{"formula": "freestanding (100)-oriented tetragonal Hf0.5Zr0.5O2 (P42/nmc) thin film with a thickness of 12 cation layers", "case": "orientation given in the axes of a 3.6 × 3.6 × 5.2 Å cell, Hf planes alternating with Zr planes, both faces clean", "xc": "r2SCAN on r2SCAN+rVV10 geometries", "remark": "not checked against measurements; it may have no barrier to the lower form; only metastable", "specific surface energy (mean of both faces) [J/m^2]": 1.53, "energy difference E − Em (m: bulk monoclinic P21/c phase) [meV per cation]": 408.4, "absolute electrostatic potential energy difference between the vacuum regions on either side of the slab [eV]": 0.84}
{"formula": "a free-standing (100) film of 5 cation layers cut from non-polar orthorhombic (Pbcn) HfO2", "case": "indexed on a 4.9 × 5.7 × 5.2 Å cell, bare", "xc": "r2SCAN on r2SCAN+rVV10 geometries", "remark": "not checked against measurements", "specific surface energy (mean of both faces) [J/m^2]": 2.12, "energy difference E − Em (m: bulk monoclinic P21/c phase) [meV per cation]": 877.3, "total energy of the corresponding bulk phase relative to the bulk m-phase (P21/c) [meV per cation]": 92.7, "absolute electrostatic potential energy difference between the vacuum regions on either side of the slab [eV]": 0.00}
{"formula": "freestanding (001)-oriented tetragonal ZrO2 (P42/nmc) thin film with a thickness of 6 cation layers", "case": "indexed using lattice constants 3.6 × 3.6 × 5.2 Å, double-sided O adsorption as peroxo species, +1 O per face per lateral cell of 26 Å²", "xc": "one-shot HSE06 on r2SCAN+rVV10 orbitals and geometries", "remark": "not checked against measurements", "specific surface energy (mean of both faces, relative to the crystal and free O2 at 0 K) [J/m^2]": 1.41, "energy with respect to the bulk monoclinic (P21/c) phase and isolated O2 at 0 K [meV per cation]": 474.9, "total energy of the corresponding bulk phase relative to the bulk m-phase (P21/c) [meV per cation]": 96.6, "reaction energy per O added to the bare film as a peroxide from O2 (negative if favourable) [eV]": 0.222, "ionisation energy change ΔIE from the bare film (bulk band-edge reference, two-face average) [eV]": 0.08}